DFT results

strontium tin titanium oxide Sr<sub>2</sub>SnTiO<sub>6</sub> in P4/mmm by GGA-PBEsol → volumetric mass density 5.759 g/cm³, mean nearest-neighbour distance 2.130 angstrom, a-axis length 5.622 angstrom, c-axis lattice parameter 3.994 angstrom, average distance from the Sn site to its 6 nearest neighbors 2.025 angstrom